Crystal & System & Method & Remark & Transition level above valence band of monoclinic ZrO2 (+1/0) [eV] & Transition level below conduction band of monoclinic ZrO2 (+1/0) [eV] & Transition level above valence band of amorphous SiO2 (+1/0) [eV] & Transition level below conduction band of amorphous SiO2 (+1/0) [eV] \\
\hline
H interstitial defect in the vicinity of the monoclinic ZrO₂(001)/a-SiO₂ interface & distance to interface 2 = 6.8 Å, in a-SiO₂, CN(O) = 1 at q = +1, CN(Si) = 1 at q = -1 & HSE06 hybrid DFT & one site in one model; a metastable level; its depth differs with its charge; this method missed its lab check & 4.94 & 0.27 & 5.54 & 1.93 \\